Cu (Fm-3m), under a constant hydrostatic pressure of 8 GPa, in tension along [111], other stresses relaxed, stress and strain counted from the hydrostatic state
functional: DFT (PBEsol)
remark: past the first instability in r2SCAN
true tensile stress at 27.5% strain: 33.1 GPa
true tensile stress at 30% strain: 32.6 GPa
true tensile stress at 32.5% strain: 31.4 GPa